DFT results

monoclinic HfSi₆CGe₆ [Cm, monoclinic]; DFT (r2SCAN); near-Fermi-level density of states (DOS, window half-width ≈ 0.4 eV) 0.153 states/eV per atom
hexagonal ReCo₃ [P6₃/mmc, hexagonal]; DFT-LDA; largest single-site spin moment (m_max) 0.003 Bohr magnetons
orthorhombic HfTi₂Pt [Ama2, orthorhombic]; MACE-MPA-0 (machine-learned potential); bulk elastic modulus 163 GPa
orthorhombic BaCu₂Bi₄ [Cmmm, orthorhombic], ε_biax = +1.6% in the (010) plane; TM; near-Fermi-level density of states (DOS, window half-width ≈ 0.2 eV) 0.514 states/eV per atom
Co3RuAg6Cu6 [Pm], -0.5% uniaxial strain along [100]; HISS; calculated energy gap 0.0 eV
monoclinic B₆As₅Sb [Cm, monoclinic], ε_biax = -1% in the (001) plane; DFT (PBEsol); electron effective mass m* 0.29 m0
cubic MgZr₃P [Pm-3m, cubic]; MACE-MPA-0 (machine-learned potential) (remark: without LO-TO splitting); maximum zone-center phonon frequency (no LO-TO splitting) 465 1/cm
trigonal Ir₅Pd [P-3m1, trigonal]; LAK; near-Fermi-level density of states (DOS, window half-width ≈ 0.2 eV) 0.965 states/eV per atom
orthorhombic La₂CoFeSi₄ [Amm2, orthorhombic]; PET-OMat-S (machine-learned potential); G_Hill 72.08 GPa; VRH-averaged elastic modulus E 174.8 GPa; Voigt-Reuss-Hill Poisson ratio ν_VRH 0.213; v_L (polycrystal) 5.813 km s⁻¹; polycrystalline shear wave velocity 3.511 km s⁻¹; θ_D^el 441.6 K
hexagonal Cr₃GaC₂ [P6₃/mmc, hexagonal], +1% [11-20] uniaxial strain; DFT (PBEsol); near-Fermi-level density of states (DOS, window half-width ≈ 0.4 eV) 0.981 states/eV per atom; electron spin polarization in an energy window around E_F 6.58 %; largest single-site spin moment (m_max) 0.690 Bohr magnetons; strain energy per atom 0.809 meV per atom; uniaxial stress (tension positive) 2.550 GPa
orthorhombic Ti₂TaRu [Ama2, orthorhombic]; SevenNet-0 (machine-learned potential); formation energy per atom -0.4 eV per atom
orthorhombic Sc₃Pb₇ [Cmmm, orthorhombic]; DFT (PBEsol); near-Fermi-level density of states (DOS, window half-width ≈ 0.2 eV) 0.537 states/eV per atom; G_Hill 21.34 GPa; VRH-averaged elastic modulus E 57.18 GPa; Voigt-Reuss-Hill Poisson ratio ν_VRH 0.340; v_L (polycrystal) 2.931 km s⁻¹; polycrystalline shear wave velocity 1.444 km s⁻¹